EtSH adsorbed on bare MgO(100) (coverage 0.71 per nm², intact) was studied in HSE06-D3//r2SCAN+rVV10 (remark: not checked against measurements), where its E_ad (negative values indicate attraction to the surface) equals -0.71 eV. an interstitial O2 molecule in amorphous Ga-Zn oxide (Ga:Zn = 1:2) (charge -1, as a superoxide ion, with O bonded to Zn at 2.05 Å, Zn at 2.14 Å, and O bonded to Ga at 2.23 Å, Zn at 2.28 Å) was studied in r²SCAN (remark: a learned potential made the glass), where its bond distance R_O–O equals 1.326 Å, its largest harmonic vibrational wavenumber with only the defect atoms free to move equals 1144 cm-1 and its mean q_Bader of that O equals -0.43 e. Cu on B's site in NbB2 (P6/mmm) was studied in RPBE on r2SCAN geometries (remark: not checked against measurements), where its defect formation energy of dissolved Cu, chemical potentials fixed by bulk Cu and bulk B equals 1.47 eV. Within transition-state theory on optB88-vdW//r2SCAN+rVV10, tetrakis(dimethylamido)hafnium adsorbed on a full inhibitor layer of pyridine (bound by pyridine → C5H4N* + ½ H2; 4.6 per nm²) on clean Mo(110) (in-plane cell area 1.54 nm²) (remark: not checked against measurements; with estimated vibrations) is found to have a log10(k_des/s⁻¹) for molecular desorption at 150 °C of 9.9, a log10(k_des/s⁻¹) for molecular desorption at 250 °C of 11.7 and a log10(k_des/s⁻¹) for molecular desorption at 350 °C of 12.9. Within r2SCAN with a full core hole, an O atom (neighbours Ga at 1.83 Å (which has 4 O), In at 2.13 Å (5 O), In at 2.13 Å (5 O)) in a-InGaZnO4 at a low density of 5.53 g/cm³ (pristine, quenched model 4, 1 eV broadening, energies calibrated against the measured ZnO peak) (remark: not checked against measurements; a learned potential made the glass) is found to have an O K-edge XAS peak cross-section (1st of 3 peaks) of 1.09 Mb, an absolute height of the 2nd of 3 peaks in the oxygen K-edge absorption spectrum of 0.95 Mb and an O K-edge NEXAFS cross section at the 3rd of 3 maxima of 0.38 Mb. Within r2SCAN+rVV10, a surface Ni atom (bonded to 6 Al and 4 Ni, and to C of the adsorbate; 0.1 Å below the adsorbate-free surface's top heavy atom; one of 2 alike) beside intact adsorbed CH3 on bare, unpassivated (110) NiAl (surface coverage 1.08 nm⁻²) is found to have a length of the shortest nickel–aluminum bond of 2.42 Å, a maximum bond distance r_max(Ni–Al) of 2.54 Å, a shortest Ni–Ni bond length of 2.71 Å, an upper end of the Ni–Ni bond-length range of 2.94 Å and a substrate–adsorbate bond distance d(Ni–C) of 2.25 Å. Within r2SCAN+rVV10, wz-Ga0.75Sc0.25N with a cation-site Al concentration of 25% (cell and ions relaxed to zero stress, single Ga24Sc12Al12N48 SQS cell) is found to have a mean Ga charge state from Bader partitioning, positive for electron loss of 1.64 e, a mean Al charge state from Bader partitioning, positive for electron loss of 2.50 e, a mean Sc charge state from Bader partitioning, positive for electron loss of 1.89 e and a mean N charge state from Bader partitioning, positive for electron loss of -1.92 e. A vacancy–sulfur defect pair (V_{O}–S_{O}) in ZnO (zinc oxide) (charge state 0) was studied in r²SCAN, where its Bader atomic charge at a single Zn site (distance to defect centre: 3.7 Å) equals 1.20 e, its Bader atomic charge at a single O site (distance to defect centre: 3.9 Å) equals -1.27 e, its Bader atomic charge at a single O site (distance to defect centre: 4.1 Å) equals -1.27 e, its Bader atomic charge at a single O site (distance to defect centre: 4.2 Å) equals -1.27 e and its average partial charge from Bader analysis of 2 oxygen atoms 4.5 Å away from the defect center equals -1.27 e. Within CCSD(T)//ωB97X-D3(BJ), the removal of one bromine atom from an isolated WOBr molecule to leave WO (remark: not checked against measurements; some of this molecule's thresholds have a large triples correction; a ground state's spin is unsure) is found to have a bond cleavage energy at 0 K of 3.72 eV. Al on Hf's site in monoclinic HfO2 (P21/c) (charge 0, spin 1/2, about C1 symmetry, nucleus: Hf with 7 O at 2.04 to 2.29 Å, 2.29 Å from the atom with the most spin) was studied in DD-PBE0 on HSE06 geometries (remark: a lower, rearranged state exists; the isotropic part lacks core polarization), where its ¹⁷⁷Hf isotropic hyperfine parameter a_iso equals -13.8 MHz and its axial part (A∥ − A_iso)/2 of the ¹⁷⁷Hf hyperfine tensor equals -0.70 MHz. Within r2SCAN+rVV10, 6-layer MoSe2 with AbA BcB CaC AbA BcB CaC stacking (stacking written from the bottom layer up, anion sites capitalized) (remark: not checked against measurements) is found to have an interlayer binding energy per interface of 21.77 meV Å⁻². the gas-phase dissociative ionization e⁻ + AcOtBu → OtBu⁺ (rearranged) + CH3CO + 2 e⁻ (parent molecule: tert-butyl acetate) was studied in r2SCAN-D4//ωB97X-D3(BJ), where its thermochemical reaction threshold ΔE(0 K) equals 9.92 eV. BaPd2Sb2 (P4/nmm) (r²SCAN geometry) was studied in r2SCAN+SOC + Boltzmann transport with a constant mean free path (remark: the same calculation in r2SCAN missed its lab check; so anisotropic that a polycrystal's value can lie far from the mean), where its apparent carrier density 1/(e·abs(⟨R_H⟩)) at 295 K equals 4.50 ×10²² cm⁻³ and its ratio of Hall mobility to mean free path (in nm) at 295 K equals 0.719 cm²/Vs. Within r2SCAN+rVV10, a 5-atom In cluster on bare TiN(100) (lowest heaped or upright form) is found to have a shortest intracluster In–In distance of 3.01 Å, a d_min(N_surf) of 2.39 Å, a q_B(cluster) of -0.08 e, a net spin magnetization of the cluster by Hirshfeld partitioning of 0.0 μB and an E_adh (vs. isolated cluster at its as-adsorbed geometry, positive if bound) of 5.38 eV. Within ωB97M-V//ωB97X-D3(BJ), the gas-phase dissociative ionization e⁻ + AlMe(NiPr2) → Al(NiPr2) + CH3⁺ + 2 e⁻ (remark: not checked against measurements) is found to have a thermochemical reaction threshold ΔE(0 K) of 11.25 eV. The 15 O atoms (those within 4 Å of the defect) at an O vacancy holding two H (charge 0; as two H on metals; the missing O was bonded to 4 In; nearest metals In at 2.1 Å, In at 2.1 Å, In at 2.3 Å, In at 2.5 Å and In at 3.5 Å) in amorphous In-Zn oxide (In:Zn = 1:1) was studied in r²SCAN (remark: not checked against measurements; a learned potential made the glass; includes a lasting rearrangement of the glass), where its mean O 1s binding energy shift in the initial-state approximation, relative to the same atoms without the defect equals 0.12 eV. An O atom (bonded to 2 Ga and 1 Zn; 2.71 Å from the defect) at interstitial H (charge -1; as H on metal; nearest metals Ga at 1.6 Å, Ga at 2.1 Å, Ga at 3.0 Å, Ga at 3.1 Å and Zn at 3.3 Å) in amorphous Ga-Zn oxide (Ga:Zn = 5:1) was studied in HSE06 on r2SCAN geometries (remark: such values missed their lab check; a learned potential made the glass; usually not the lowest form at this charge; includes a lasting rearrangement of the glass), where its C_Q(¹⁷O) equals 4.85 MHz. gaseous GaF2(OH) (name: difluoro(hydroxo)gallium) was studied in ωB97M-V without VV10//ωB97X-D3(BJ), where its μ equals 2.04 D. Within r2SCAN+rVV10, the etch step (*N)2(*NH)SiCl + HF(g) → (*N)2(*NH)SiF + HCl(g) (HF replacing Cl) on β-Si3N4(0001) with 6.0 Cl and 6.0 NH per nm² (1.50 nm² cell) (remark: not checked against measurements) is found to have an energy of adsorption before reaction (negative = favourable) of -0.20 eV, a reaction energy from separated reactants to separated products of -0.63 eV, an energy of reaction from infinitely separated reactants to surface-bound products prior to desorption of -0.85 eV and an E_des of the gaseous product of 0.22 eV. Within HSE06, an O vacancy in a stack of monoclinic ZrO2(010) between TiN(001) electrodes with 5.5 more O per nm² (9.7 Å from the electrode's outer plane at interface 1, in the monoclinic ZrO2, at a site bonded to 4 Zr, 9.2×10¹³ per cm²) (remark: one site in one model; another charge is nearly as low) is found to have a charge state q(E_F = E_F,electrode) of 1 e, a Bader electron transfer from the defect to the electrode of 0.38 and a shortest Zr-Zr distance across the vacancy of 3.60 Å. one Ta atom on free-standing monolayer 1H-MoS2 with two S vacancies, one in each face and as close as they can be was studied in r2SCAN+rVV10 (remark: not checked against measurements), where its penetration barrier through the sheet from the landing site equals 3.59 eV. Within binary-encounter-Bethe (BEB) theory on Hartree-Fock orbitals with an ωB97M-V threshold, gaseous SiF4(NHMe2) (name: (dimethylamine)tetrafluorosilicon) (remark: not checked against measurements) is found to have an electron-impact TICS at 12 eV of 0.0222 Å², an electron-impact TICS at 15 eV of 0.240 Å², an electron-impact TICS at 20 eV of 1.74 Å², an electron-impact TICS at 30 eV of 5.90 Å², an electron-impact TICS at 50 eV of 10.4 Å² and an electron-impact TICS at 70 eV of 12.1 Å². Within scalar-relativistic CCSD(T), a neutral Si atom interacting with a neutral Ba atom in vacuum (lowest potential curve found, separated-atom asymptote set to zero) (remark: not checked against measurements) is found to have a two-body interaction energy at 2 Å separation of 2.355 eV, a two-body interaction energy at 2.2 Å separation of 0.443 eV and a two-body interaction energy at 2.4 Å separation of -0.330 eV. Within ωB97X-D3(BJ), gaseous MoO2Cl(NH2)⁻ (doublet, anion of: amidochlorodioxomolybdenum) (remark: a structure keeps a stray imaginary mode) is found to have a Hirshfeld spin population on the Cl atom of 0.07 and a Hirshfeld N_α − N_β for the amido ligand of 0.06. Sc on Co's site in B20 CoSi (P213) was studied in RPBE (remark: not checked against measurements), where its P_min, lowest principal value of the elastic dipole tensor P_ij (P > 0 for expansion) equals 16.8 eV, its intermediate eigenvalue of the elastic dipole tensor (positive for lattice expansion) equals 16.8 eV and its highest principal component of the elastic dipole tensor, P_max (positive for expansion of the host) equals 21.6 eV. a slab of Pca2_1 HfO2(001) in contact on both sides with the Si face of short-circuited MoSi2(001) electrodes (8 cation planes thick, tetragonal MoSi2 strained to fit the film, abrupt single-domain model, polarization counted from cubic fluorite, at the interface that the polarization points toward) was studied in r2SCAN+rVV10 (remark: not checked against measurements; the film reconstructed here), where its number of contacts per unit area between film O and electrode Si atoms equals 3.8 per nm², its minimum distance between O in the film and Si in the electrode equals 1.71 Å, its average O(film)–Si(electrode) bond length equals 1.72 Å, its number of contacts per unit area between film Hf and electrode Si atoms equals 17.2 per nm², its minimum distance between Hf in the film and Si in the electrode equals 2.64 Å and its average Hf(film)–Si(electrode) bond length equals 2.93 Å. A surface W atom (bonded to 10 W, and to Ge of the adsorbate; 0.1 Å above the adsorbate-free surface's top heavy atom) beside reacted GeH4 (split into GeH (on W) and 3 × H (on W)) on clean W(110) (surface coverage 0.88 nm⁻²) was studied in r2SCAN ΔSCF on r2SCAN+rVV10 geometries (remark: its lab check passed, but had no case like this; other products may be lower), where its binding energy E_b of the tungsten 4f7/2 level with respect to the Fermi energy after calibration to one experimental line equals 31.22 eV, its W 4f7/2 core-level shift with respect to the substrate line equals -0.17 eV, its initial-state contribution to the W 4f7/2 core-level shift relative to the substrate peak equals 0.03 eV and its ΔBE_final(W 4f7/2) vs. substrate peak equals -0.20 eV. Within ωB97M-V/SMD//B3LYP-D4, the second intermediate species formed when an aqueous H2F3⁻ ion breaks the silicon–oxygen bond of the SiO2 model compound Si(OSiH3)F2-OSiH3 (3 further explicit waters, etchant at 1 mol/L, associative path; at this point: adduct) is found to have a Wiberg bond index of the Si–O bond to the leaving group of 0.48, an intrinsic atomic orbital partial charge on the central silicon atom of 1.95 e and an IAO charge q(O) of the leaving atom of -0.95 e. a Cu adatom on Rh(110) was studied in transition-state theory on PBEsol (remark: the same calculation in r2SCAN+rVV10 missed its lab check on barriers), where its k_hop,2 per path, second-easiest direction (T = 25 °C) equals 2.7e-10 s⁻¹, its k_hop,2 per path, second-easiest direction (T = 100 °C) equals 7.5e-06 s⁻¹, its k_hop,2 per path, second-easiest direction (T = 250 °C) equals 0.88 s⁻¹ and its k_hop,2 per path, second-easiest direction (T = 400 °C) equals 560 s⁻¹. Within transition-state theory on optB88-vdW//r2SCAN+rVV10, tricarbonyl(trimethylenemethane)ruthenium adsorbed on a full inhibitor layer of aniline (bound by aniline → C6H6N* + H*; 1.4 per nm²), less one molecule per cell, on dried a-SiO2 with strained, exposed Si sites and 1.4 free OH/nm² (1.45 nm² slab cell, gas phase at 10 Pa) (remark: not checked against measurements; one patch of a glass that a learned potential made; the slab has a lower form; with estimated vibrations) is found to have a log₁₀ of the equilibrium fractional surface coverage of the undissociated molecule at 250 °C, reactions excluded of -6.4. Within ωB97M-V//ωB97X-D3(BJ), the product complex of the gas-phase abstraction IrF6 + SiH3 → IrF5 + SiH3F (triplet) (remark: not checked against measurements; strong spin-orbit coupling is left out) is found to have an enthalpy at 298 K with respect to the infinitely separated reactants of -434.2 kJ/mol. the gas-phase dissociation HfMeF → HfMe + F was studied in r2SCAN-D4//ωB97X-D3(BJ) (remark: not checked against measurements; the spin-orbit correction may lower a closed shell slightly too much), where its bond cleavage energy at 0 K equals 6.95 eV.